Compound  Space group  Case  Method  Remark  γ_surf [J m⁻²]
Ta5Nb4Ru  P4/mmm  (101) surface, 9.5 Å film  PET-MAD-S 1.6 (machine-learned potential)  -  2.77
Pt2In3  P-3m1  (10-10) surface, 11.8 Å film  LDA  doubtful: it includes the strain energy of another functional's geometry  1.60
β-cristobalite-type germanium dioxide  #122  (110)-oriented surface, 9.0 Å thick layer  SCAN  doubtful: it includes the strain energy of another functional's geometry  1.63
yttrium fluoroselenide  #194  (11-20)-oriented surface, 7.9 Å thick layer  HISS  doubtful: it includes the strain energy of another functional's geometry  0.69